monoclinic Bi1 Cs1 Ge1 S4 (P21/c) by r2SCAN+rVV10 → shear modulus 13 GPa, Young's modulus 33 GPa